r²SCAN+U+rVV10 gives RbHgMnBr$_{5}$ in #15 a principal EFG component V$_{zz}$ at the Hg site of -20.7 ×10²¹ V/m² and an EFG asymmetry (Hg) of 0.36.
r²SCAN gives Sc$_{4}$Pt in #87 a principal EFG component V$_{zz}$ at the Sc site of 2.09 ×10²¹ V/m², an EFG asymmetry (Sc) of 0.22, a magnitude of e²qQ/h at the Sc site of 11.1 MHz, a highest Sc NQR frequency of 2.37 MHz, a principal EFG component V$_{zz}$ at the Pt site of 11.6 ×10²¹ V/m² and an EFG asymmetry (Pt) of 0.00.
r²SCAN gives Ni3PtGa3Al in R3 a principal EFG component V$_{zz}$ at the Pt site of 2.05 ×10²¹ V/m² and an EFG asymmetry (Pt) of 0.00.
r²SCAN predicts that ZrIrPt$_{2}$ in #123 has a principal EFG component V$_{zz}$ at the Ir site of -5.57 ×10²¹ V/m² and an EFG asymmetry (Ir) of 0.00.
r²SCAN predicts that La2Pd2Pt5Sb in P4/mbm has a principal EFG component V$_{zz}$ at the La site of 1.22 ×10²¹ V/m², an EFG asymmetry (La) of 0.94, a magnitude of e²qQ/h at the La site of 6.06 MHz and a highest La NQR frequency of 1.18 MHz.
r²SCAN predicts that Fe$_{6}$IrGe in #123 has a principal EFG component V$_{zz}$ at the Ir site of -4.48 ×10²¹ V/m², an EFG asymmetry (Ir) of 0.00, a magnitude of e²qQ/h at the Ir site of 88.4 MHz and a highest Ir NQR frequency of 44.2 MHz.
r²SCAN predicts that La$_{2}$RuAuIn in #11 has a principal EFG component V$_{zz}$ at the Au site of 20.7 ×10²¹ V/m² and an EFG asymmetry (Au) of 0.96.
r²SCAN gives Au$_{2}$AgGe in #123 a principal EFG component V$_{zz}$ at the Au site of -17.1 ×10²¹ V/m², an EFG asymmetry (Au) of 0.00, a magnitude of e²qQ/h at the Au site of 227 MHz and a highest Au NQR frequency of 113 MHz.
r²SCAN gives Rh$_{2}$PtSb in #71 a principal EFG component V$_{zz}$ at the Pt site of -8.45 ×10²¹ V/m² and an EFG asymmetry (Pt) of 0.21.
r²SCAN gives SrIr$_{3}$Si$_{7}$ in #167 a principal EFG component V$_{zz}$ at the Ir site of 5.96 ×10²¹ V/m² and an EFG asymmetry (Ir) of 0.88.
r²SCAN predicts that Sr$_{2}$Ir in #12 has a principal EFG component V$_{zz}$ at the Ir site of 4.73 ×10²¹ V/m², an EFG asymmetry (Ir) of 0.95, a magnitude of e²qQ/h at the Ir site of 93.4 MHz and a highest Ir NQR frequency of 53.3 MHz.
r²SCAN+rVV10 gives PbGdAuTe3 in Cmcm a principal EFG component V$_{zz}$ at the Au site of 5.85 ×10²¹ V/m², an EFG asymmetry (Au) of 0.75, a magnitude of e²qQ/h at the Au site of 77.4 MHz and a highest Au NQR frequency of 42.1 MHz.
r²SCAN predicts that SrPtCu2 in Pmmn has a principal EFG component V$_{zz}$ at the Pt site of 16.0 ×10²¹ V/m² and an EFG asymmetry (Pt) of 0.11.
r²SCAN gives Y4AuGe8 in Pmm2 a principal EFG component V$_{zz}$ at the Au site of -3.91 ×10²¹ V/m², an EFG asymmetry (Au) of 0.68, a magnitude of e²qQ/h at the Au site of 51.7 MHz and a highest Au NQR frequency of 27.8 MHz.
r²SCAN+rVV10 gives IrTe$_{6}$Br$_{3}$ in #167 a principal EFG component V$_{zz}$ at the Ir site of -2.72 ×10²¹ V/m², an EFG asymmetry (Ir) of 0.00, a magnitude of e²qQ/h at the Ir site of 53.7 MHz and a highest Ir NQR frequency of 26.8 MHz.
r²SCAN gives BaMg$_{2}$IrIn in #123 a principal EFG component V$_{zz}$ at the Ba site of -0.27 ×10²¹ V/m², a magnitude of e²qQ/h at the Ba site of 1.54 MHz and a highest Ba NQR frequency of 0.772 MHz.
r²SCAN+rVV10 predicts that Cs$_{2}$NaHgCl$_{5}$ in #36 has a principal EFG component V$_{zz}$ at the Hg site of -24.9 ×10²¹ V/m² and an EFG asymmetry (Hg) of 0.61.
r²SCAN predicts that Ba3Ir2Ga3 in Cmcm has a principal EFG component V$_{zz}$ at the Ir site of -11.6 ×10²¹ V/m², an EFG asymmetry (Ir) of 0.53, a magnitude of e²qQ/h at the Ir site of 230 MHz and a highest Ir NQR frequency of 120 MHz.
r²SCAN gives Ti$_{4}$AuGeC$_{2}$ in #187 a principal EFG component V$_{zz}$ at the Au site of -35.5 ×10²¹ V/m², an EFG asymmetry (Au) of 0.00, a magnitude of e²qQ/h at the Au site of 469 MHz and a highest Au NQR frequency of 235 MHz.
r²SCAN gives CaIrGaAl in Cmc21 a principal EFG component V$_{zz}$ at the Ir site of 14.7 ×10²¹ V/m² and an EFG asymmetry (Ir) of 0.12.
r²SCAN predicts that Pd$_{3}$PtIn$_{2}$ in #65 has a principal EFG component V$_{zz}$ at the Pt site of -11.0 ×10²¹ V/m² and an EFG asymmetry (Pt) of 0.28.
r²SCAN predicts that Sr$_{4}$AgAuN$_{2}$ in #38 has a principal EFG component V$_{zz}$ at the Au site of -15.5 ×10²¹ V/m², an EFG asymmetry (Au) of 0.15, a magnitude of e²qQ/h at the Au site of 205 MHz and a highest Au NQR frequency of 103 MHz.
r²SCAN predicts that Rh$_{5}$PtGa$_{6}$ in #71 has a principal EFG component V$_{zz}$ at the Pt site of 12.8 ×10²¹ V/m² and an EFG asymmetry (Pt) of 0.18.
r²SCAN predicts that BaHgPa$_{2}$O$_{7}$ in #119 has a principal EFG component V$_{zz}$ at the Hg site of 33.8 ×10²¹ V/m² and an EFG asymmetry (Hg) of 0.00.
r²SCAN gives CaPtAg in #74 a principal EFG component V$_{zz}$ at the Pt site of -28.7 ×10²¹ V/m² and an EFG asymmetry (Pt) of 0.29.
r²SCAN gives Y$_{2}$Pt$_{3}$Zn in #194 a principal EFG component V$_{zz}$ at the Pt site of -20.1 ×10²¹ V/m² and an EFG asymmetry (Pt) of 0.74.
r²SCAN gives LiBaPt$_{2}$Sn$_{2}$ in #164 a principal EFG component V$_{zz}$ at the Pt site of 11.1 ×10²¹ V/m².
r²SCAN gives MnIr$_{3}$ in #221 a principal EFG component V$_{zz}$ at the Ir site of -6.01 ×10²¹ V/m² and an EFG asymmetry (Ir) of 0.00.
r²SCAN gives Sr2IrO4 in I41/acd a principal EFG component V$_{zz}$ at the Ir site of 6.21 ×10²¹ V/m² and an EFG asymmetry (Ir) of 0.00.
r²SCAN gives YbPt$_{2}$B in #180 a principal EFG component V$_{zz}$ at the Pt site of 23.1 ×10²¹ V/m² and an EFG asymmetry (Pt) of 0.30.
r²SCAN predicts that BaLa2Ru in R-3m has a principal EFG component V$_{zz}$ at the Ba site of -1.01 ×10²¹ V/m², a magnitude of e²qQ/h at the Ba site of 5.79 MHz, a highest Ba NQR frequency of 2.89 MHz and a principal EFG component V$_{zz}$ at the La site of 3.77 ×10²¹ V/m².
r²SCAN predicts that BaAuZn$_{11}$ in #12 has a principal EFG component V$_{zz}$ at the Au site of -3.96 ×10²¹ V/m² and an EFG asymmetry (Au) of 0.05.